Calculated properties

hexagonal InP (space group P63mc) (wurtzite structure, in shear on (0001) along [2-1-10], other stresses relaxed) was studied in r²SCAN (remark: on a k-mesh that may miss the band edges), where its computed energy gap E_g at a shearing strain of 35% equals 0.00 eV. Cleavage on the (11-20) plane of hexagonal SiC (space group P63mc) (4H polytype, cut between atomic planes 1.54 Å apart, with Si and C outermost on both sides) was studied in r²SCAN (remark: on a k-mesh that may miss the band edges), where its computed band gap at a rigid opening of 1.05 Å equals 1.45 eV, its computed band gap at a rigid opening of 1.4 Å equals 1.20 eV, its computed band gap at a rigid opening of 1.9 Å equals 0.90 eV, its computed band gap at a rigid opening of 2.6 Å equals 0.64 eV and its computed band gap at a rigid opening of 3.6 Å equals 0.67 eV. Within HSE06 on r2SCAN geometries, cubic CdSe (space group F-43m) (in tension along [110], other stresses relaxed) (remark: on a coarse k-mesh that may miss the band edges) is found to have an E_g at the highest stress reached with r2SCAN of 1.16 eV.